## BTO [C222_1]
SOGGA results
remark: doubtful: it includes the strain energy of another functional's geometry
formation energy per atom: -3.19 eV per atom
lab value: BaTiO3 (P4mm): formation enthalpy = -3.4405 eV/atom (298 K)

## GdZnSn2 [P4/nmm]
DFT-r2SCAN results
remark: doubtful: it includes the strain energy of another functional's geometry
formation energy per atom: -0.46 eV per atom

## Ti2IrO5 [C2/m]
DFT-r2SCAN results
formation energy per atom: -2.33 eV per atom

## IrRh2CoAl4 [R-3m]
r²SCAN+rVV10 results
remark: doubtful: it includes the strain energy of another functional's geometry
formation energy per atom: -0.95 eV per atom